Computed values

According to r2SCAN+U, rubidium cerium bromide (Rb5Ce2Br12) (C2/m) has an average Bader volume of Rb of 29.8 Å^3, an average Bader volume of Ce of 19.7 Å^3 and an average Bader volume of Br of 40.1 Å^3.